{"compound": "In2CTe", "space_group": "R3m", "system": "(11-20) surface, 5.9 Å film", "method": "GGA-PBEsol", "CBM depth below vacuum [eV]": 4.33}
{"compound": "Fe2VTi", "space_group": "P4/mmm", "method": "PET-OMat-S (machine-learned potential)", "atomic volume [Å^3/atom]": 12.4}
{"compound": "Bi2Te2Se", "space_group": "R-3m", "system": "freestanding sheet, 2 ML", "experiment": "bulk Bi2Te2Se (R-3m): band gap = 0.3 eV", "method": "HSE06@PBE", "calculated direct gap Eg,dir [eV]": 0.815}
{"compound": "rocksalt zirconium monoarsenide", "system": "neutral interstitial oxygen, 32-atom supercell, Zr-rich conditions", "method": "GGA-PBE", "ΔEf [eV]": -1.82}
{"compound": "AlGaCu2O4", "space_group": "P-6m2", "method": "MACE-MPA-0 (machine-learned potential)", "bulk modulus K [GPa]": 151}
{"compound": "chalcopyrite CuBS2", "system": "beryllium-for-boron substitution, 1/8 substitution", "method": "r2SCAN meta-GGA", "total magnetic moment per cell [μB]": 0.923, "maximum local spin moment [μB]": 0.068}
{"compound": "Ga6In6TeS2Se9", "space_group": "P31m", "method": "DFT-LDA", "reciprocal of the direction-averaged inverse hole effective mass [mₑ]": 0.122}
{"compound": "WSiC2 (010)", "space_group": "Pmn21", "system": "thickness t = 19.9 Å", "method": "r2SCAN meta-GGA", "remark": "doubtful: it includes the strain energy of another functional's geometry", "γ_surf [J/m^2]": 2.79}